First-principles data

When TiAu6Ag (C2/m) is calculated with r²SCAN, the cell volume per atom is 17.2 Å³ per atom.